DFT results

Task: estimate the DFT (PBEsol) result for PtCu (space group Pmmn, orthorhombic).
Answer: bulk elastic modulus 224 GPa

Q: What does r2SCAN meta-GGA give for Y2CuAu (space group Fm-3m, cubic)?
A: The bulk elastic modulus is 86 GPa.

Task: estimate the PET-OMAD-S (machine-learned potential) result for Mg4ZnCd3Al4 (space group P-43m, cubic).
Answer: bulk elastic modulus 52 GPa

Q: What does DFT (PBEsol) give for ScTiSnN (space group P63mc, hexagonal)?
A: The bulk elastic modulus is 136 GPa.

Q: What does HSE06 hybrid DFT give for ZrTiSi2 (space group Amm2, orthorhombic)?
A: The bulk elastic modulus is 155 GPa.

Task: estimate the GFN1-xTB (tight binding) result for Al4InP4Sb (space group I-4, tetragonal).
Answer: bulk elastic modulus 73 GPa

Task: estimate the PET-OMAD-S (machine-learned potential) result for ZnInAsS (space group R3m, rhombohedral).
Answer: bulk elastic modulus 59 GPa

Q: What does MACE-MPA-0 (machine-learned potential) give for CsNaMg2As2 (space group P4mm, tetragonal)?
A: The bulk elastic modulus is 21 GPa.

Task: estimate the MACE-MPA-0 (machine-learned potential) result for Zr2CO (space group R-3m, rhombohedral).
Answer: bulk elastic modulus 224 GPa

Task: estimate the PET-OMat-S (machine-learned potential) result for CaPdRuSiGe (space group C2221, orthorhombic).
Answer: bulk elastic modulus 105 GPa

Task: estimate the SevenNet-l3i5 (machine-learned potential) result for Ru2AuAl3 (space group Cmmm, orthorhombic).
Answer: bulk elastic modulus 172 GPa

Q: What does DFT (PBEsol) give for SrSi2 (strontium disilicide) (space group P-3m1, trigonal)?
A: The bulk elastic modulus is 59 GPa.
Measurements on SrSi2 (SrSi2 type, P4332) find a bulk modulus of 50.3 GPa.

Task: estimate the PET-OMat-S (machine-learned potential) result for NiInBi (space group P63mc, hexagonal).
Answer: bulk elastic modulus 62 GPa

Task: estimate the PET-OMAD-S (machine-learned potential) result for IrRhAgGa (space group F-43m, cubic).
Answer: bulk elastic modulus 209 GPa

Task: estimate the DFT (PBEsol) result for Li2CdSiS3Te (space group Cm).
Answer: bulk elastic modulus 40 GPa

Q: What does MEAM (force field) give for CoNi5Al2 (space group I4/mmm, tetragonal)?
A: The bulk elastic modulus is 186 GPa.

Q: What does DFT (PBEsol) give for TiSi3C4 (space group P3m1, trigonal)?
A: The bulk elastic modulus is 205 GPa.

Task: estimate the HISS result for V5Au (space group Cmmm, orthorhombic).
Answer: bulk elastic modulus 214 GPa

Task: estimate the PET-OMAD-S (machine-learned potential) result for TaNb2W2V (space group Cmmm, orthorhombic).
Answer: bulk elastic modulus 197 GPa

Task: estimate the DFT (PBEsol) result for Sc2NbGaC (space group P4/mmm, tetragonal).
Answer: bulk elastic modulus 135 GPa

Q: What does PET-OMat-S (machine-learned potential) give for Mo3AsP2 (space group P-62c, hexagonal)?
A: The bulk elastic modulus is 202 GPa.

Q: What does DFT (PBEsol) give for MgCdZn2S4 (space group R3m, rhombohedral)?
A: The bulk elastic modulus is 67 GPa.

Q: What does DFT (PBEsol) give for SrCuN (space group P42/mmc, tetragonal)?
A: The bulk elastic modulus is 92 GPa.

Q: What does DFT (PBEsol) give for Pd3Cu2In (space group P-6m2, hexagonal)?
A: The bulk elastic modulus is 147 GPa.

Q: What does DFT (PBEsol) give for Ba2IrCu (space group R3m, rhombohedral)?
A: The bulk elastic modulus is 24 GPa.

Q: What does PET-MAD-S 1.6 (machine-learned potential) give for In5Ga2P3Sb4 (space group R3m)?
A: The bulk elastic modulus is 50 GPa.

Task: estimate the DFT (PBEsol) result for InAl3As3Sb (space group P3m1).
Answer: bulk elastic modulus 62 GPa

Q: What does PET-MAD-S 1.6 (machine-learned potential) give for TaMoSi2 (space group Pmm2, orthorhombic) (remark: doubtful: it relaxed to a cell whose proportions differ from the given one's by over 8%)?
A: The bulk elastic modulus is 185 GPa.

Task: estimate the DFT (PBEsol) result for CdHg2SSe2 (space group Cmc21, orthorhombic).
Answer: bulk elastic modulus 54 GPa

Q: What does r2SCAN meta-GGA give for La3ScO (space group Pm-3m, cubic)?
A: The bulk elastic modulus is 58 GPa.

Task: estimate the DFT (PBEsol) result for Ga3AlSb2As2 (space group Pm).
Answer: bulk elastic modulus 60 GPa

Q: What does DFT (PBEsol) give for LaIrRh (space group Imma, orthorhombic)?
A: The bulk elastic modulus is 174 GPa.